First-principles data

the lutetium tantalum boride LuTa₄B₄ [Immm] was studied in GGA-PBE, where its volume equals 13.0 Å³/atom.

the lanthanum beryllium phosphide La₂BeP₄ [I4̄2d] was studied in r²SCAN, where its net magnetic moment equals 0.00 μB/atom.

the thallium tungsten bromide Tl₃W₂Br₉ [Cm] was studied in r²SCAN+rVV10, where its volume equals 29.5 Å³/atom.

Within GGA-PBE, V2ZnB2 [P-6m2] is found to have a net magnetic moment of 0.00 μB/atom.

CuGaS₂ (copper gallium disulfide) [Pna2₁] was studied in r²SCAN, where its formation energy equals -0.70 eV/atom.

Within r²SCAN, Mn₂La₃Si₂H₄ [I4/mmm] is found to have a formation energy of -0.71 eV/atom.

the potassium molybdenum oxide K₂Mo₅O₁₅ [P2₁/m] was studied in r²SCAN+rVV10, where its net magnetic moment equals 0.00 μB/atom.

the lanthanum nickel vanadium oxide La₂NiVO₆ [P6₃/mmc] was studied in r²SCAN+rVV10, where its volume equals 12.3 Å³/atom.

the radium barium cobalt fluoride RaBaCoF₆ [I4mm] was studied in r²SCAN, where its volume equals 15.5 Å³/atom.

the cesium rubidium iron fluoride Cs₄Rb₃Fe₂F₁₁ [I4mm] was studied in r²SCAN+U, where its volume equals 20.7 Å³/atom.

Within HSE, the silver molybdenum fluoride AgMoF₈ [I4̄m2] is found to have a largest atomic moment of 0.62 μB and a magnetisation of 0.00 T.

Pb₂SrTeO₆ [R3̄] was studied in r²SCAN, where its volume equals 15.5 Å³/atom.